At the rev-vdW-DF2 level, splitting of CH3NH* into CH3* + NH* on the mixed aluminum/cobalt-terminated CoAl(110) surface (remark: this method missed its lab check) shows a forward barrier Ea,fwd, referenced to the adsorbed reactant of 1.27 eV.
At the r²SCAN on HSE06 geometries level, a Si monovacancy paired with P at the Ge position in zincblende GeSi (an ordered alloy, charge 0, spin 1/2, about Cs symmetry, nucleus: Si with 4 Ge at 2.39 to 2.43 Å, 5.91 Å from the atom with the most spin, mean of 2 alike) shows a site spin magnetisation (Voronoi-cell integration) of 0.032 electrons.
At the r²SCAN level, Zn interstitial at the 90° Shockley partial dislocation in silicon in No. 227 (Burgers vector 1/6⟨112⟩, line along ⟨110⟩, glide plane (111), core structure: glide set, with the double-period reconstruction, one defect per 15.4 Å of line) shows a d_min(Zn–X) in bulk, X = any neighboring atom, charge state +1 of 2.46 angstrom, a net charge on the zinc atom from Löwdin population analysis, for the bulk defect with total charge +1 of 1.24 e and a Hirshfeld-projected atomic moment of zinc in the bulk for defect charge +1 of 0.15 μB.
At the HSE06 (partly with r²SCAN force constants) + T-matrix and Boltzmann transport level, Pd on a lattice site in carbon in No. 227 (defects of charge +2 at 1×10²⁰ cm⁻³, 300 K, single-mode relaxation time approximation, no scattering by free electrons or holes) (remark: the same calculation in r2SCAN missed its lab check on dopants that give free carriers; from a small supercell, whose images affect the defect strongly) shows a frequency below which phonons contribute 50% of κL of 12 THz and a phonon MFP at 50% thermal conductivity accumulation of 200 nm.
At the RPBE//rev-vdW-DF2 level, the dissociation of adsorbed CH3CHCHC into adsorbed CH2CHCHC and adsorbed H on the Ru/Si-terminated (110) surface of CsCl-type RuSi (remark: not checked against measurements) shows a reaction energy at infinite separation of the adsorbed species of 0.66 eV.
At the HSE06 level, an O monovacancy in monoclinic gallium oxide (charge +1, spin 1/2, on the O site with 3 Ga at a mean 1.91 Å, about Cs symmetry, nucleus: O with 3 Ga at 1.84 to 1.95 Å, 1.84 Å from the atom with the most spin, mean of 2 alike) (remark: this charge is never the stable one) shows a net p-electron spin within the atom's projector augmented-wave sphere of 0.046 electrons.
At the r²SCAN level, D022 VNi3 in I4/mmm (r2SCAN structure) shows an average carrier speed at the Fermi level of 3.74 ×10⁵ m/s.
At the r²SCAN level, interstitial Ni at the C core of the basal 90° Shockley partial in SiC in P63mc (4H polytype, Burgers vector 1/3⟨1-100⟩, line along ⟨11-20⟩, glide plane (0001), core structure: glide set, with the double-period reconstruction, one defect per 12.3 Å of line) (remark: this method missed its lab check in Si) shows a segregation energy to the dislocation for charge state 0, sign chosen so that positive means attraction of 2.61 eV and a segregation energy to the dislocation for charge state +1, sign chosen so that positive means attraction of 3.10 eV.